First-principles data

## amorphous In-Ga-Zn-O (In:Ga:Zn = 1:2:1), O atom (bonded to 3 Ga and 1 Zn; 3.45 Å from the defect) at an O vacancy holding one H (charge -1; as H on metal; the missing O was bonded to 3 Ga; nearest metals Ga at 1.4 Å, Zn at 2.0 Å, Ga at 2.3 Å, Zn at 3.0 Å and Ga at 3.2 Å)
LAK on r2SCAN geometries results
remark: such values missed their lab check; a learned potential made the glass; metals trap two of the electrons, and in HSE06 such forms are almost never as stable as charge +1; the sign means little, as η is near 1
¹⁷O NMR quadrupolar coupling parameter C_Q: -2.12 MHz